DFT results

V8W (space group I4/mmm), (100) surface, 8.9 Å film by SG4 (remark: doubtful: it includes the strain energy of another functional's geometry) -> E$_{surf}$ 2.86 J/m2
orthorhombic Ag$_7$Cu$_3$ (0 1 0) surface (space group Amm2, #38), 7.9 Å film by EAM (force field) -> E$_{surf}$ 0.99 J/m2
rhombohedral Ta$_2$W$_5$ (0001) surface (space group R$\bar{3}$m, #166), 6.4 Å film by LDA (remark: doubtful: it includes the strain energy of another functional's geometry) -> E$_{surf}$ 3.93 J/m2
tetragonal Ni$_2$AgAl$_3$ (1 1 0) surface (space group P4/mmm, #123), 6.1 Å film by MACE-MPA-0 (machine-learned potential) -> E$_{surf}$ 1.26 J/m2
tetragonal NiTaO$_4$ (1 1 0) surface (space group I4$_1$md, #109), 9.3 Å film by SOGGA (remark: doubtful: it includes the strain energy of another functional's geometry) -> E$_{surf}$ 0.99 J/m2
rhombohedral B$_4$PAs$_2$Sb (11$\bar{2}$0) surface (space group R3m, #160), 6.8 Å film by HSE (remark: doubtful: it includes the strain energy of another functional's geometry) -> E$_{surf}$ 1.41 J/m2
tetragonal Pb$_4$SnSeTe$_4$ (1 1 0) surface (space group I4mm, #107), 12.7 Å film by PET-OMat-S (machine-learned potential) -> E$_{surf}$ 0.10 J/m2
tetragonal Hf$_2$Zr$_3$C$_2$N$_3$ (0 0 1) surface (space group I4/mmm, #139), 11.4 Å film by PET-OMat-S (machine-learned potential) -> E$_{surf}$ 0.95 J/m2
wolframite-type scandium orthotantalate (1 1 0) surface, 7.3 Å film by MACE-MPA-0 (machine-learned potential) -> E$_{surf}$ 1.23 J/m2
orthorhombic YIrGe (0 1 0) surface (space group Pnma, #62), 8.5 Å film by GGA-PBEsol -> E$_{surf}$ 1.69 J/m2
Heusler TiCo$_2$Al (1 1 0) surface (space group Fm$\bar{3}$m, #225), 8.1 Å film by GGA-PBEsol -> E$_{surf}$ 2.39 J/m2
tetragonal Hg$_2$Zn$_3$S$_4$Se (1 0 0) surface (space group I$\bar{4}$m2, #119), 7.9 Å film by PET-OMat-S (machine-learned potential) -> E$_{surf}$ 0.26 J/m2
orthorhombic AgCu$_6$ (1 0 0) surface (space group Immm, #71), 5.3 Å film by LDA (remark: doubtful: it includes the strain energy of another functional's geometry) -> E$_{surf}$ 2.29 J/m2
cubic MgHfPtPd (1 1 0) surface (space group F$\bar{4}$3m, #216), 9.1 Å film by r²SCAN -> E$_{surf}$ 1.49 J/m2
fcc zirconium (1 1 0) surface, 11.0 Å film by LDA (remark: doubtful: it includes the strain energy of another functional's geometry) -> E$_{surf}$ 1.88 J/m2 [measured: Zr (α (hcp), P63/mmc): mean surface energy 1.9 J/m²]
rhombohedral Y$_4$CuZn$_2$Ga (11$\bar{2}$0) surface (space group R$\bar{3}$m, #166), 12.4 Å film by MACE-MPA-0 (machine-learned potential) -> E$_{surf}$ 1.03 J/m2
monoclinic CoRhAs$_2$ (0 1 0) surface (space group P2$_1$/m, #11), 5.3 Å film by GGA-PBEsol -> E$_{surf}$ 1.47 J/m2
rhombohedral KBiTe$_2$ (10$\bar{1}$0) surface (space group R$\bar{3}$m, #166), 7.8 Å film by HSE (remark: doubtful: it includes the strain energy of another functional's geometry) -> E$_{surf}$ 0.33 J/m2
hexagonal Sr$_2$Cu$_3$Al$_6$ (10$\bar{1}$0) surface (space group P$\bar{6}$2m, #189), 6.7 Å film by GGA-PBEsol -> E$_{surf}$ 0.98 J/m2
hexagonal Sc$_3$Cu$_4$Si$_2$ (10$\bar{1}$0) surface (space group P$\bar{6}$2m, #189), 11.0 Å film by HSE (remark: doubtful: it includes the strain energy of another functional's geometry) -> E$_{surf}$ 1.90 J/m2
orthorhombic Sr$_2$Rh$_3$Sb$_4$ (0 0 1) surface (space group Fmmm, #69), 13.3 Å film by vdW-DF3-opt2 (remark: doubtful: it includes the strain energy of another functional's geometry) -> E$_{surf}$ 0.38 J/m2
cubic NiCuTe (1 1 0) surface (space group F$\bar{4}$3m, #216), 6.1 Å film by r²SCAN (remark: doubtful: it includes the strain energy of another functional's geometry) -> E$_{surf}$ 0.84 J/m2
triclinic NaPSe$_3$ (1 0 0) surface (space group P$\bar{1}$, #2), 17.6 Å film by GGA-PBEsol -> E$_{surf}$ 0.14 J/m2
monoclinic BaVAs$_2$O$_8$ (1 0 0) surface (space group C2/m, #12), 4.1 Å film by GGA-PBEsol -> E$_{surf}$ 1.19 J/m2